| crystal | system | functional | remark | result |
|---|---|---|---|---|
| SiO2(101) (α-cristobalite, 4.9 single silanols/nm²) | band of the O-C stretch of CH3 bonded to O (one mode per cell) at the reacting site after the step O-HfCl3* + MeOH → O-HfCl2(OMe)* + HCl (earlier: HfCl4 binds at O-H and loses Cl as HCl), slab model with a cell area of 1.6 nm² | GGA-PBEsol | the product may have lower forms | bond length averaged over the stretching bonds 1.417 Å |
| otherwise hydrogen-covered silicon (110) face | band of the Si-H stretch of SiH3 bonded to Si (2 modes per cell) at the reacting site after the step Si2H6(g) → Si2H5* + H* (at two bonded surface atoms (bare Si and bare Ge)), slab model with a cell area of 1.3 nm² | GGA-PBEsol | the product may have lower forms | bond length averaged over the stretching bonds 1.501 Å |
| β-Si3N4(0001) with 6.0 NH2/nm² and 6.0 NH/nm² | band of the free N-H stretch of hydrogen-bonded NH2 bonded to Si (the lower in wavenumber of 2 such; one mode per cell) at the reacting site after the step N-HfCl(NH2)2* + NH3 → N-Hf(NH2)3* + HCl (earlier: HfCl4 binds at N-H and loses Cl as HCl, then NH3 replaces the grafted group's Cl with NH2, releasing HCl (twice)), slab model with a cell area of 1.5 nm² | GGA-PBEsol | the product may have lower forms | bond length averaged over the stretching bonds 1.024 Å |
| OH-terminated amorphous InGaZnO4 (6.9 OH nm⁻²) | band of the symmetric Ga-O stretch of OH bonded to Ga and W (mixed with the bend of OH bonded to Ga and W; one mode per cell) at the reacting site after the step O-WF5* + H2O → O-WF4(OH)* + HF (earlier: WF6 binds at O-H and loses F as HF), slab model with a cell area of 1.2 nm² | r2SCAN+rVV10 | one small patch, and a learned potential made the glass; the product may have lower forms | bond length averaged over the stretching bonds 1.962 Å; interatomic force constant along the bond axis, from the Cartesian Hessian 6.9 eV/Å²; contribution of the assigned motion to the band 42 % |
| hydroxylated monoclinic HfO2(001), with 7.6 bridging OH per nm² | band of the antisymmetric Hf-O stretch of OH bonded to two Hf (mixed with the symmetric Hf-O stretch of OH bonded to two Hf; 2 modes per cell) at the reacting site before the step O-H* + HfCl4 → O-HfCl3* + HCl, 1.1 nm² cell | r2SCAN+rVV10 | - | bond length averaged over the stretching bonds 2.151 Å; interatomic force constant along the bond axis, from the Cartesian Hessian 5.0 eV/Å² |